Computed values

| formula | method | result |
|---|---|---|
| W on Se's site beside a vacancy of Se across the layer in free-standing monolayer 2H-WSe2 | r2SCAN+rVV10 | lowest-energy charge state for a mid-gap Fermi level 0.00 e |
| Cr_i (intralayer) in free-standing monolayer 2H-WS2 | dielectric-dependent range-separated hybrid r2SCAN | lowest-energy charge state for a mid-gap Fermi level 0.00 e; upper end of the range of stable charges 1 e; most negative stable charge state -1 e |
| an adatom of Mo on free-standing monolayer MoS2 (2H) under 2% biaxial tension | dielectric-dependent range-separated hybrid r2SCAN | lowest-energy charge state for a mid-gap Fermi level 1 e; upper end of the range of stable charges 1 e; most negative stable charge state -1 e |